Computed values

Formula & Symmetry & Functional & Result \\
\hline
Y8CN3S4 & R-3m & r²SCAN & position of the reflectivity dip 610 nm; reflectivity at the dip wavelength 11 % \\
Zn₄ZrSc & F4̄3m, #216 & r²SCAN & unscreened Drude ħω_p 3.98 eV; lowest plasmon frequency 13.96 eV; plasmonic quality factor −ε1/ε2 at 633 nm 0.59; percentage of solar radiation absorbed by an opaque slab 39 %; daylight transmittance of a 10 nm film 35 %; average interband contribution to Im(ε) in the 800–2500 nm range 45 \\